Nb2CoSi2 in Immm, No. 71 by MACE-MPA-0 (machine-learned potential) (remark: without LO-TO splitting) => highest optical phonon frequency at Γ 404 cm-1
AlInN2 in P-4m2 by DFT (PBEsol) (remark: without LO-TO splitting) => highest optical phonon frequency at Γ 627 cm-1